Q: What does optB88-vdW give for MgCd2ZnSe4 (No. 6)?
A: The electron effective mass is 0.10 m_0.

Q: What does r2SCAN-L give for CaAgSeCl (No. 166)?
A: The electron effective mass is 0.39 m_0.

Q: What does PBEsol+D3(BJ) give for ZnPb2Br5Cl (No. 8) (remark: doubtful)?
A: The electron effective mass is 0.54 m_0.

Q: What does WC give for Zr2N2O (I4/mmm) (remark: doubtful)?
A: The electron effective mass is 0.32 m_0.